We ran GGA-PBE on Al$_{4}$PN$_{2}$As (space group Amm2) and found that its average volume per atom is 15.6 Å³ per atom.